{"compound": "Cu₄BaN₂", "space_group": "C2/m", "method": "r2SCAN", "D_calc [g cm⁻³]": 6.94, "energy above the convex hull of competing phases [meV per atom]": 110, "crystal binding energy relative to isolated atoms [eV per atom]": 4.07, "N(E_F) [per eV per atom]": 0.28}
{"compound": "Al₃RuCr", "space_group": "P4/nmm", "method": "r2SCAN", "D_calc [g cm⁻³]": 5.65, "energy above the convex hull of competing phases [meV per atom]": 59, "crystal binding energy relative to isolated atoms [eV per atom]": 4.61, "N(E_F) [per eV per atom]": 0.13}
{"compound": "NiAs₂S₄", "space_group": "P2₁/m", "method": "r²SCAN+rVV10", "atomic volume [A^3/atom]": 21.4}
{"compound": "Al₂MnNiO₆", "space_group": "R3", "method": "r²SCAN+U", "G-modulus [GPa]": 136, "Young modulus [GPa]": 342}
{"compound": "LiAlCl4", "space_group": "I-4", "method": "r2SCAN", "bulk modulus B [GPa]": 7}
{"compound": "Mn₂N₃", "space_group": "Pbca", "method": "r2SCAN", "magnetic moment [Bohr magnetons per atom]": 0.00}
{"compound": "TlRb₇Ge₇SiTe₁₂", "space_group": "R3", "method": "r²SCAN+rVV10", "atomic volume [A^3/atom]": 35.9}
{"compound": "ReUO₆", "space_group": "P4/mmm", "method": "r²SCAN+rVV10", "formation energy [eV per atom]": -2.31}
{"compound": "(001) Co₃Mn₂VB₃ surface", "space_group": "Pmma", "method": "r2SCAN", "specific surface energy [J/m2]": 3.00}
{"compound": "trirutile Ta₂CoO₆", "method": "r²SCAN+U", "G-modulus [GPa]": 91, "Young modulus [GPa]": 238}
{"compound": "Si2OF6", "space_group": "R-3", "method": "diffusion Monte Carlo on cohesion (with LDA's fixed nodes, against r²SCAN)", "DMC correction to the cohesive energy [eV per atom]": 0.09}
{"compound": "Mo₂ZnMgN₄", "space_group": "R3m", "method": "r2SCAN", "G-modulus [GPa]": 120, "Young modulus [GPa]": 312}
{"compound": "ScAlP2", "space_group": "P3m1", "method": "r²SCAN+rVV10", "formation energy [eV per atom]": -0.98}
{"compound": "LiK₂RbGe₂Si₂", "space_group": "Pmmn", "method": "r2SCAN", "D_calc [g cm⁻³]": 2.55, "energy above the convex hull of competing phases [meV per atom]": 25, "crystal binding energy relative to isolated atoms [eV per atom]": 2.87}
{"compound": "Al₂BiO₅", "space_group": "P2₁/m", "method": "r²SCAN+rVV10", "calculated energy gap [eV]": 0.30}
{"compound": "Ba₂PI", "space_group": "R3̄m", "method": "diffusion Monte Carlo on cohesion (with LDA's fixed nodes)", "E_coh (DMC) [eV per atom]": 3.88}
{"compound": "Al₅Mo", "space_group": "P6₃22", "observed": "Al5Mo (phase not stated): density = 3.981 g/cm³ (X-ray)", "method": "r2SCAN", "D_calc [g cm⁻³]": 4.22, "energy above the convex hull of competing phases [meV per atom]": -15, "crystal binding energy relative to isolated atoms [eV per atom]": 4.20, "N(E_F) [per eV per atom]": 0.16}
{"compound": "MoCrGaTe₄", "space_group": "P2₁/m", "method": "r²SCAN+rVV10", "atomic volume [A^3/atom]": 26.1}
{"compound": "BaTiB₂O₆", "space_group": "P3̄1c", "method": "r²SCAN+rVV10", "bulk modulus B [GPa]": 111}
{"compound": "Al₂VLa", "space_group": "R3̄m", "system": "spin-paired calculation", "method": "r2SCAN", "D_calc [g cm⁻³]": 5.02, "crystal binding energy relative to isolated atoms [eV per atom]": 4.16, "N(E_F) [per eV per atom]": 1.048}
{"compound": "NbAuSn2", "space_group": "P-1", "method": "the learned potential PET-MAD, at its own relaxed structure and not DFT's", "mean atomic volume of the MLFF-optimized structure [A^3/atom]": 24.01, "formation energy from a machine learning potential at its own optimized geometries [eV per atom]": -0.013, "MLIP energy above competing phases (MLIP-relaxed structures) [meV per atom]": 132}
{"compound": "InSbO₄", "space_group": "P2₁2₁2", "system": "spin-paired calculation", "method": "r2SCAN", "calculated smallest direct gap [eV]": 1.66}
{"compound": "BiNbO4", "space_group": "Cc", "method": "DD-r²SCANH with spin-orbit coupling", "energy by which the lowest direct gap exceeds the band gap with the DD-r2SCANH functional [eV]": 0.23}
{"compound": "Ta7BiP", "space_group": "C2/m", "method": "r²SCAN+rVV10", "atomic volume [A^3/atom]": 18.8}